Simulation summary

With r2SCAN+rVV10 on r2SCAN geometries, we obtain for cleavage through a sheet of Ni on Cu sites in the (100) plane of Cu in Fm-3m (3.92 Ni per nm² or 1 per 4 primitive cells of the plane, neutral cell, cut between atomic planes 1.79 Å apart) (remark: not checked against measurements) a change in the work of rigid separation from the pure host value, per nickel atom of 0.41 eV, a maximum traction under rigid separation (estimated at the r2SCAN peak-traction opening) of 27.2 GPa and a relative shift of the maximum traction from the pure-crystal value, estimated at the opening of maximum traction in r2SCAN of 7.6 %.
Calculations on cleavage fracture on a (0001) plane decorated with Ni_Ru substitutional defects in Ru in P6₃/mmc, No. 194 (3.95 Ni per nm² or 1 per 4 primitive cells of the plane, neutral cell, cut between atomic planes 2.13 Å apart) with PBEsol on rescaled r2SCAN geometries (remark: not checked against measurements) yield a change in the work of rigid separation from the pure host value, per nickel atom of -0.64 eV, a maximum traction under rigid separation (estimated at the r2SCAN peak-traction opening) of 39.8 GPa and a relative shift of the maximum traction from the pure-crystal value, estimated at the opening of maximum traction in r2SCAN of -5.4 %.